Calculated properties

[detailed balance with unit sticking on optB88-vdW//rev-vdW-DF2] NiCp2 adsorbed on Ni/Si-terminated NiSi(010) (axes b < a < c) (remark: the same calculation in rev-vdW-DF2 missed its lab check on binding energies): log10 of the desorption rate constant in s⁻¹ at 200 °C = -2.6, log10 of the desorption rate constant in s⁻¹ at 300 °C = 1.2, log10 of the desorption rate constant in s⁻¹ at 400 °C = 3.7
[optB88-vdW//rev-vdW-DF2] the reaction CCO* → C2* + O* on Mo(110) (remark: not checked against measurements): energy of reaction with all species adsorbed separately = -2.22 eV
[DFT-HSE06] ZrO2 (polar orthorhombic, Pca2_1) co-doped with Y on 6.25% and Gd on 6.25% of cation sites, with charge-compensating vacancies on 3.12% of the O sublattice, σ = 0, single SQS configuration, Zr28Y2Gd2O62 (remark: not checked against measurements; a more distorted form of the stress-free polar phase is lower): bulk modulus K (VRH) = 200 GPa, G_VRH = 90 GPa
[a collision-limit estimate on ωB97M-V//PBE0-D3(BJ)] gas-phase reaction HfH3 → HfH2 + H (remark: not checked against measurements; spin-contaminated): log10 k∞ (s⁻¹), upper bound, 200 °C = -18.4, log10 k∞ (s⁻¹), upper bound, 300 °C = -12.4, log10 k∞ (s⁻¹), upper bound, 400 °C = -8.2
[B2GP-PLYP-D3(BJ)//ωB97X-D3(BJ)] gas-phase dissociation GaMeI → GaI + CH3 (remark: not checked against measurements): bond dissociation energy (BDE) at 0 K = 0.90 eV
[PBE0-D3(BJ)] gas-phase reaction CrO2 → CrO + O (remark: not checked against measurements): reaction enthalpy for bond cleavage at 298 K = 481.5 kJ mol⁻¹, ΔS of reaction at T = 298 K and p = 1 bar = 130 J/(mol K)
[r2SCAN with semicore states] amorphous InGaZnO_x (In/Ga/Zn molar ratio 4/1/1), In atom (bonded to 5 O at 2.06 to 2.27 Å), sample 1, generated by quenching, no defect introduced (remark: such values missed their lab check, which had only other elements; a learned potential made the glass; the sign means little, as η is near 1): C_Q (e²qQ/h) of ¹¹⁵In = 150 MHz
[DFT-r2SCAN] Zr in P63/mmc, coherent twin boundary on (10-11) (remark: not checked against measurements): fault energy per unit area = 109 mJ/m²
[DFT-r2SCAN] Al (aluminum) in No. 225, (111) biaxial tension, equal in-plane strains, zero out-of-plane normal stress: energy relative to the unstrained crystal at 12% in-plane biaxial strain = 141.8 meV per atom, energy relative to the unstrained crystal at 13% in-plane biaxial strain = 158.7 meV per atom, energy relative to the unstrained crystal at 14% in-plane biaxial strain = 175.2 meV per atom
[RPBE + transition-state theory with r2SCAN vibrations] Cu vacancy in the (210) surface of fcc Cu, bulk-truncated surface (remark: the same calculation in r2SCAN missed its lab check on pure metals' adatoms; this ideal face wouldn't be stable in equilibrium): log10 of the defect diffusion coefficient along [001] in cm²/s at 300 °C = -6.3
[HISS] monoclinic hafnia, Cr at the Hf position, spin state with total moment 2 μB for defect charge 0 and 3 μB for defect charge -1 (remark: such values missed their lab check): PL band width W(0 K) for electron capture by the 0 state = 0.66 eV
[rev-vdW-DF2//r2SCAN+rVV10] SiH2I2 adsorbed on hydroxylated bixbyite Y2O3(111), with 3.1 bridging OH per nm², coverage 0.52 per nm², reacted: split into SiH2 (on O) and 2 × I (on Y), 2 I-Si bonds opened (remark: not checked against measurements; other products may be lower): reactive adsorption energy from the gas (negative if exothermic) = -4.41 eV
[HSE06 on r2SCAN+rVV10 geometries] polar orthorhombic (Pca21) ZrO2 with Gd on 6.25% of the cation sites and compensating vacancies on 1.56% of the O sites, (001) film, equibiaxial strain -1%, one SQS realization (Zr30Gd2O63), lowest unconstrained path found for polarization switching in 32 f.u. (remark: 4f levels left out): theoretical band gap (at the transition state) = 5.43 eV
[PBEsol on r2SCAN geometries] RuAl (ruthenium aluminide) in No. 221, Fe diffusion by exchange with a vacancy, substitutional on the Ru site, paired with V_Ru (remark: the same calculation in r2SCAN missed its lab check; an upper bound): extrinsic diffusion activation energy (fixed vacancy concentration) = 2.30 eV
[harmonic transition-state theory on RPBE//rev-vdW-DF2] C6H6* dissociation to cyclo[CCHCHCHCHCH]* and H* over Ni(111): log10 of the forward rate coefficient in s⁻¹ at 200 °C = 0.8, log10 of the forward rate coefficient in s⁻¹ at 300 °C = 3.1, log10 of the forward rate coefficient in s⁻¹ at 400 °C = 4.8, log10 of the site-normalized backward rate constant in s⁻¹ at unit coverages, 300 °C = 9.1, log10 of the reactive sticking coefficient at 300 °C = -13.8
[DFT-r2SCAN] Ba-doped monoclinic Hf0.5Zr0.5O2 (P21/c) with Ba on 3.12% of cation sites and charge-compensating vacancies on 1.56% of O sites, σ = 0, single SQS configuration, Zr16Hf15BaO63 (remark: not checked against measurements): orientationally averaged ε∞ = 4.69
[DFT-PBEsol] α-cristobalite SiO2(101) with 4.9 single silanols per nm², band of the Si-O stretch of OH bonded to Hf and Si (mixed with the motion of the slab's own bonds; one mode per cell) at the reacting site before the step Hf-O-H* + ZrCl4 → Hf-O-ZrCl3* + HCl (earlier: HfCl4 binds at O-H and loses Cl as HCl, then H2O replaces the grafted group's Cl with OH, releasing HCl (three times)), 1.6 nm² cell: d_avg of the bonds involved in the stretching mode = 1.679 Å
[ωB97X-D3(BJ)] gaseous GaMe(NiPr2), name: (diisopropylamido)(methyl)gallium: center-to-ligand Ga-C separation = 1.996 Å, interatomic distance d(Ga-N) = 1.844 Å, carbon–gallium–nitrogen angle = 123 degrees
[transition-state theory on HSE06-D3(BJ)//r2SCAN+rVV10] NH2/NH-terminated β-Si3N4(0001) (6.0 NH2/nm², 6.0 NH/nm²), etch step (*N)2(*NH)Si(OCH3) + H2O(g) → (*N)2Si(OCH3)(OH)···*NH2 (H2O adding across the Si-N back bond (to *NH)), computational cell spanning 1.50 nm² in the surface plane (remark: r2SCAN+rVV10 missed its lab check on barriers): log₁₀[r(1 Torr, 25 °C)/s⁻¹] for reaction from the gas phase (r per free site) = -23.6, log₁₀[r(1 Torr, 250 °C)/s⁻¹] for reaction from the gas phase (r per free site) = -12.8, log₁₀[r(1 Torr, 600 °C)/s⁻¹] for reaction from the gas phase (r per free site) = -7.0, log₁₀[k(25 °C)/s⁻¹] for reaction from the adsorbed complex = -20.6, log₁₀[k(250 °C)/s⁻¹] for reaction from the adsorbed complex = -6.9, log₁₀[k(600 °C)/s⁻¹] for reaction from the adsorbed complex = 0.4
[r2SCAN + Kubo-Greenwood on PBEsol geometries] Al2Y in No. 227, site-exchange disorder, long-range order parameter S = 0.01, with 1 fully ordered and 0 fully disordered, static lattice, directionally averaged (remark: not checked against measurements; the lattice partly rebuilt itself on relaxing; a cell changed shape, which a film might not allow): electrical resistivity in the T → 0 limit = 157 micro-ohm cm
[HSE06 (partly with r2SCAN force constants) + T-matrix and Boltzmann transport] c-boron phosphide, Sn at the B position, q = +1, defect density 1×10²⁰ cm⁻³, without phonon-carrier scattering (remark: the same calculation in r2SCAN missed its lab check on dopants that give free carriers; from a small supercell, whose images affect the defect strongly): κph at 300 K for a 20 nm phonon-boundary scattering length = 27.5 W/(m·K), κph at 300 K for a 100 nm phonon-boundary scattering length = 60.4 W/(m·K), κph at 300 K for a 1000 nm phonon-boundary scattering length = 95.4 W/(m·K)
[B2GP-PLYP-D3(BJ)//ωB97X-D3(BJ)] gas-phase ion-pair formation e⁻ + BMe2(NEt2) → BMe(NEt2)⁺ + CH3⁻ + e⁻ (remark: not checked against measurements): thermochemical threshold Eth(0 K) = 9.68 eV
[CCSD(T)//ωB97X-D3(BJ)] gas-phase dissociation InMe3(OH2) → InMe3 + H2O (remark: not checked against measurements): bond dissociation energy (BDE) at 0 K = 0.39 eV
[vdW-DF2] SiH2(NMe2)2 adsorbed on Ru(0001), with a full layer of H in fcc hollows, adsorbed as the whole molecule, 0.99 per square nanometre (remark: not checked against measurements): ΔE_ads (negative means binding) = -0.51 eV